{"formula": "rock-salt BaS", "sg": "Fm-3m", "case": "-1.5% biaxial strain in the (111) plane", "observed": "unstrained BaS (NaCl structure, Fm-3m): smallest direct gap 3.94 eV (2 K, at X)", "xc": "PBE0", "computed minimum direct band gap [eV]": 4.065}
{"formula": "NbRuSi", "sg": "F-43m", "xc": "DFT-PBEsol", "remark": "doubtful", "electron-phonon coupling strength λ": 1.339, "electron mean free path (EMFP) at 300 K [nm]": 1.262}
{"formula": "Al2PAs", "sg": "P-4m2, No. 115", "case": "(001)-plane biaxial strain: +3%", "xc": "RPBE", "energy relative to the unstrained structure [meV per atom]": 13.68, "avg. in-plane stress (+ = tension) [GPa]": 3.141}
{"formula": "Ti3NbN4", "sg": "P4/mmm", "xc": "PET-OMat-S (machine-learned potential)", "remark": "without LO-TO splitting", "maximum zone-center phonon frequency (no LO-TO splitting) [cm⁻¹]": 564}
{"formula": "NbTa2N3", "sg": "P-6, No. 174", "xc": "MACE-MPA-0 (machine-learned potential)", "Hill shear modulus [GPa]": 99.39, "modulus of elasticity (Hill average) [GPa]": 273.1, "elastic stiffness c11 [GPa]": 485.8, "elastic stiffness c12 [GPa]": 319.5, "elastic stiffness c13 [GPa]": 266.5, "elastic stiffness c33 [GPa]": 581.8}
{"formula": "B3 AlSb", "observed": "band gap 1.6 eV (sphalerite, 298 K)", "xc": "GW (G0W0 from PBE)", "computed bandgap [eV]": 1.70}
{"formula": "ε-HfH2", "sg": "I4/mmm, No. 139", "xc": "DFT-r2SCAN", "basal-plane ρe-ph at 300 K [uOhm cm]": 12.99, "c-axis resistivity due to electron-phonon scattering at 300 K [uOhm cm]": 13.31, "electron-phonon coupling strength λ": 0.226, "electron mean free path (EMFP) at 300 K [nm]": 15.63}
{"formula": "ZnLiP", "sg": "F-43m, No. 216", "xc": "PBE0", "computed minimum direct band gap [eV]": 3.126}
{"formula": "NaNCO", "sg": "R3m, No. 160", "case": "(0001)-plane biaxial strain: -0.75%", "xc": "DFT-PBEsol", "remark": "without LO-TO splitting", "maximum zone-center phonon frequency (no LO-TO splitting) [cm⁻¹]": 2272}
{"formula": "WTiC", "sg": "P3m1, No. 156", "xc": "DFT-r2SCAN", "D(E) averaged from about 0.2 eV below to about 0.2 eV above EF [states/eV per atom]": 0.244, "average band velocity magnitude at EF [10⁵ m/s]": 2.373, "isotropically averaged Drude plasma energy [eV]": 1.561, "ħω_p,ab [eV]": 1.498, "c-axis unscreened plasma energy [eV]": 1.680, "ρ0λ averaged over transport directions [10⁻¹⁶ Ω m²]": 52.38}
{"formula": "gamma-TiAl", "sg": "P4/mmm", "case": "-1.5% biaxial strain in the (001) plane", "xc": "MEAM (force field)", "lowest q = 0 optical phonon frequency ν_opt (minus sign if imaginary) [cm⁻¹]": 233.1}
{"formula": "NbZrSi2", "sg": "R-3m, No. 166", "xc": "DFT-PBEsol", "E_f [eV per atom]": -0.52}